1. Ta2NbAu6Ga3 intermetallic (Cmmm): HSE03 (remark: doubtful: the cell and its end members may not have kept one structure) energy of mixing from NbAu2Ga and TaAu2Ga in the P4/mmm structure -1.133 meV/atom